Simulation summary

Q: What does MACE-MPA-0 (machine-learned potential) give for Ca2ZrSnP3N (Pm)?
A: The formation energy is -0.80 eV per atom.

Q: What does DFT-r2SCAN give for Sr2CoReO6 (P21/c) (remark: not the ground state)?
A: The formation energy is -2.35 eV per atom.

Q: What does DFT-r2SCAN give for tetragonal cadmium diarsenide (001) (P4₁2₁2) (thickness t = 15.5 Å)?
A: The ionization energy is 4.77 eV.

Task: estimate the DFT-r2SCAN result for VCrMoMn3 (I4/mmm) (remark: doubtful: the cell and its end members may not have kept one structure).
Answer: energy of mixing from VCr2Mn3 and VMo2Mn3 in the P4/mmm structure 15.94 meV/atom

Task: estimate the DFT-PBEsol result for tetragonal In₆Te₂SeS₁₂ (I4/m).
Answer: electron effective mass 0.28 electron masses

Q: What does DFT-PBEsol give for rhombohedral SnSiGe₂ (R3m)?
A: The density of states within about 0.4 eV of the Fermi level is 0.087 states/eV per atom.

Q: What does HSE12s give for V_Si⁰ in trigonal Sn₂GeSi (P3̄m1) (32-atom simulation cell)?
A: The density of states within about 0.4 eV of the Fermi level is 0.241 states/eV per atom.

Task: estimate the DFT-r2SCAN result for rhombohedral HfGe₄SiN₈ (R3m).
Answer: computed widest gap near the Fermi level 1.934 eV and computed gap between filled and empty levels 1.934 eV

Task: estimate the DFT-HSE06 result for rhombohedral Ga₅PAs₃Sb (R3m).
Answer: computed band gap 0.47 eV

Task: estimate the DFT-PBEsol result for tetragonal GdCu₂O₄ (I4₁/a).
Answer: density of states within about 0.4 eV of the Fermi level 0.398 states/eV per atom, spin polarisation near the Fermi level 21.74 % and largest spin moment on one atom 6.899 μB

Q: What does DFT-PBEsol give for the (111) surface of TbB6 (Pm-3m) (9.4 Å film)?
A: The magnetic moment is 0.83 μB per atom.

Task: estimate the DFT-HSE06 result for I_Te in tetragonal Ca₄BiTe₂Br (I4/mmm) (on 1 of 10 sublattice sites) (remark: doubtful: it includes the strain energy of another functional's geometry).
Answer: substitution energy 1.23 eV

Q: What does DFT-r2SCAN give for V_Sb⁰ (next to 2 Al and 2 Ga) in orthorhombic Ga₅AlAs₄Sb₂ (Pmm2) (24-atom simulation cell)?
A: The mean outward shift of the defect site's first shell of neighbours is -0.182 Å and the largest shift of a host atom is 0.677 Å.

Q: What does DFT-r2SCAN give for tetragonal Pt₂CuGa (100) (I4/mmm) (thickness t = 9.9 Å)?
A: The work function is 4.95 eV.

Q: What does r2SCAN+D4 give for a free-standing 2D crystal of rhombohedral SbSeCl (R3̄m) (layer number N = 1)?
A: The hole mass (harmonic mean over directions) is 0.958 m_e.

Task: estimate the MACE-MPA-0+D3(BJ) (machine-learned potential) result for Se_S⁰ in orthorhombic Ga₄Se₃S (Pmn2₁) (32-atom cell, μi = μi(pure element)).
Answer: formation energy 0.21 eV